| Crystal | System | Theory | Remark | Result |
|---|---|---|---|---|
| Si(100)-(2×1), with one Cl on each dimer atom | etch step (*Si)2(*SiCl)SiCl → the surface without it + SiCl2(g) (SiCl2 leaving, with its neighbour's Cl; doped with P; P in place of a subsurface Si, two bonds from the site), 1.18 nm² cell | r²SCAN+rVV10 | for the first to leave a perfect terrace; for very heavy doping, and the dopant's effect is uncertain by about 0.1 eV; its k-points omit Γ, so the gap may be too wide | E_HOMO of the reacted slab (E_vac = 0, any gas product removed) -5.59 eV; lowest unoccupied energy level of the slab relative to vacuum after the reaction step and removal of any gaseous product -5.08 eV |
| Ge(110):H (1 H per top Ge) | etch step (*Ge)(*GeH)GeCl2 + HCl(g) → (*GeH)GeCl3 + *GeH (HCl breaking the Ge-Ge back bond; once the site has reacted with 1 HCl), simulation box with 1.36 nm² in-plane area | r²SCAN+rVV10 | its k-points omit Γ, so the gap may be too wide | vacuum-aligned HOMO level of the starting slab -5.36 eV; position of the slab's lowest empty level prior to reaction, with the vacuum level set to zero -3.64 eV |
| geminal-silanol-terminated α-quartz SiO2(0001) (9.7 OH nm⁻²) | etch step (*O)SiF3 + FNO(g) → *ONO + SiF4(g) (FNO breaking the last Si-O back bond; once the site has reacted with 1 HF), simulation box with 1.44 nm² in-plane area | r²SCAN+rVV10 | - | vacuum-aligned HOMO level of the starting slab -8.18 eV; position of the slab's lowest empty level prior to reaction, with the vacuum level set to zero -1.93 eV; E_HOMO of the reacted slab (E_vac = 0, any gas product removed) -7.75 eV; lowest unoccupied energy level of the slab relative to vacuum after the reaction step and removal of any gaseous product -4.30 eV |
| β-Si3N4(0001) slab with 6.0 NH2 and 6.0 NH surface sites per nm² | reaction N-Zr(NMe2)3* + NH3 + NH3 → N-Zr(NH2)(NMe2)2* + HNMe2 + NH3 (co-reactant's ligand exchange; following N-H* + Zr(NMe2)4 → N-Zr(NMe2)3* + HNMe2; the grafted Zr is bonded to one NH and one NH2 of the surface), simulation box cross-sectional area: 1.50 nm2 | r²SCAN+rVV10 | - | vacuum-referenced highest occupied level of the unreacted slab -4.28 eV; slab ε_LUMO referenced to the vacuum level (before reaction) -1.00 eV; Δμz per cell at the TS relative to the surface before reaction (z along the outward normal) 0.58 e Å |
| Si2N2O (amorphous, surface groups per nm²: 1.7 NH2, 3.4 OH, 3.4 NH) | etch step (*N)(*O)2SiF + HF(g) + HF(g) → (*N)(*O)SiF2 + *OH + HF(g) (HF breaking the Si-O back bond, with a second HF as the proton's relay), reactive Si (initial bond lengths to F, O, O, N of 1.59, 1.62, 1.62, 1.70 Å), scission of the 1.62 Å bond, 1.18 nm² supercell | r²SCAN+rVV10 | its edge-sharing tetrahedra may be unusually reactive; one patch of a glass that a learned potential made; one site of one small amorphous model; the surface is metastable, as it has a lower form | E_HOMO of the reacted slab (E_vac = 0, any gas product removed) -6.02 eV; lowest unoccupied energy level of the slab relative to vacuum after the reaction step and removal of any gaseous product -1.50 eV; shift in the out-of-plane dipole per cell relative to the pre-step surface (positive toward vacuum, after reaction and loss of any volatile product) 0.02 e Å |
| Cl-terminated Si0.5Ge0.5(100)-(2×1) with one Cl per dimer atom | etch step (*Si)GeCl3 + Cl2(g) → *SiCl + GeCl4(g) (Cl2 breaking the last Ge-Si back bond; once the site has reacted with 2 Cl2), at the Ge that starts bonded to Cl at 2.18, Cl at 2.18, Cl at 2.19, Cl at 2.77 and Si at 2.53 Å, whose 2.53 Å bond breaks, 1.22 nm² cell | r²SCAN+rVV10 | includes the strain of a crowded layer; its k-points omit Γ, so the gap may be too wide; may include the relief of strain in an etched pit; one random arrangement of the alloy | E_HOMO of the reacted slab (E_vac = 0, any gas product removed) -6.30 eV; lowest unoccupied energy level of the slab relative to vacuum after the reaction step and removal of any gaseous product -4.78 eV |
| bixbyite-structured Y2O3 (111) surface without adsorbates | etch step *Y + *OH + HBr(g) → *Y-Br + H2O(g) (HBr turning OH into H2O; once the site has reacted with 1 HBr), simulation box with 1.94 nm² in-plane area | r²SCAN+rVV10 | - | vacuum-aligned HOMO level of the starting slab -5.81 eV; position of the slab's lowest empty level prior to reaction, with the vacuum level set to zero -2.29 eV; transition-state shift in the cell's outward dipole moment, referenced to the surface before the step -0.43 e Å |